Computed values

Calculations on the splitting of H from the hfac ligand of Ir(hfac)* onto iridium(100), giving Ir(CF3C(O)CC(CF3)O)* + H* (hfac: hexafluoroacetylacetonate) with rev-vdW-DF2 yield a length of the breaking C-H bond in the transition state of 1.48 Å, a TS imaginary mode frequency with a frozen slab (absolute value) of 844 cm-1, a net charge on the adsorbate at the saddle point (Bader partitioning) of -0.71 e and a ΔZPE‡ (forward) of -0.16 eV.
Calculations on a freestanding 1.84 nm thick membrane with (001) surface orientation, made of PdSi (Pnma) (24 atomic layers, both faces Si-terminated and cut 0.73 Å above the next Pd layer, 300 K, current along [010]) with RPBE on rescaled r²SCAN geometries (remark: not checked against measurements) yield a width-normalised Sharvin conductance G_Sh/W of 11.4 G₀/nm, a ballistic conductance per unit cross-sectional area of 0.476 ×10¹⁵ S/m², a bulk-normalized ballistic conductance per area of 0.980 and a σ/σ_bulk in the constant relaxation time approximation with τ = τ_bulk of 0.811.
With r²SCAN+rVV10//rev-vdW-DF2, we obtain for the reaction RuCl2(CO)3* → RuCl2(CO)2* + CO* on Ru/Si-terminated CsCl-type RuSi(110) precovered with 16.5 Ru per nm² (0.97 nm² cell) (remark: the same calculation in rev-vdW-DF2 missed its lab check on clean surfaces' barriers; the program warned about an electronic state; an adsorbed state may be short-lived; it may split as it lands; the surface itself rearranges) an activation energy (E_a) relative to the adsorbed reactant state of 0.34 eV.
With PBEsol on HSE06 geometries, we obtain for an Al substitutional on Ge paired with an O vacancy in rutile GeO2 (P42/mnm) (charge 0, spin 1/2, about C2v symmetry, nucleus: Ge with 5 O at 1.83 to 1.90 Å, with the most spin, mean of 2 alike) (remark: this charge is never the stable one) a ⁷³Ge quadrupolar coupling constant of 17.4 MHz and a local spin population from Voronoi analysis of 0.202 electrons.
With r²SCAN+rVV10, we obtain for the reaction C2H5* → H* + C2H4(g) (β-hydride elimination; the group's β H atom goes to a surface Sb atom that is three or more bonds from its site) at two bonded surface atoms (Ga-C2H5 and bare Sb) on otherwise adsorbate-free GaSb(110) surface (1.58 nm² cell) (remark: not checked against measurements; the path ends above the lowest product, and the step's own rise may be far lower) a ΔE‡_overall, largest rise from any state to a subsequent one, desorption step included of 2.10 eV.
Calculations on an Ag substitutional on Si in 3C-CSi (net spin 3 μB at charge 0 and 2 μB at charge -1) with HSE06 + one-dimensional multiphonon theory (remark: the spin is unsure; other routes probably dominate; such values missed their lab check badly, and real capture can be far faster) yield a hole capture cross section by direct multiphonon emission at 300 K for the defect in charge state -1 of 1.9e-22 cm², a hole capture cross section by direct multiphonon emission at 150 K for the defect in charge state -1 of 2e-22 cm², a hole capture cross section by direct multiphonon emission at 450 K for the defect in charge state -1 of 3.8e-22 cm², a nonradiative hole capture coefficient at 300 K, direct multiphonon emission, for a centre initially in charge state -1 of 1.7e-15 cm³/s and a thermal activation energy of σ_p near 300 K, hole capture by the defect in charge state -1 of 0.02 eV.
Calculations on a Rh substitutional on Si in NiSi (Pnma) with DFT-r2SCAN (remark: not checked against measurements; may not be converged with the cell's size) yield a Rh impurity formation energy, referenced to bulk Rh and bulk Si of 1.63 eV.
With TASK on r²SCAN geometries, we obtain for InN (P63mc) with C on 6.25% of the In sites (2.0×10²¹ cm⁻³) (periodic array of neutral dopants, at the undoped r2SCAN lattice, site symmetry m, no spin-orbit coupling) (remark: the same calculation in HSE06 missed its lab check; the host is distorted throughout the cell; the mass is rough, as the band is strongly mixed) an optical m* for n-type carriers of 0.631 m0 and a bare plasma frequency ω_p of 2.09 eV.